At the HSE06 level, a Si dangling bond (backed by two Si and one O) with added H near the interface of HfO2/nitrided SiO2 on Si(001) (in the silicon, 0.4 Å away from interface 1 with SiO2, top (001) face) (remark: one site in one model; a lower structure may be missing; this method missed its lab check) shows a binding energy (positive if bound) relative to interstitial H 6.5 Å into the Si (Fermi level at the VBM of Si) of 1.90 eV, a binding energy (positive if bound) relative to interstitial H 6.5 Å into the Si (Fermi level at mid-gap of Si) of 2.76 eV and a binding energy (positive if bound) relative to interstitial H 6.5 Å into the Si (Fermi level at the CBM of Si) of 2.57 eV.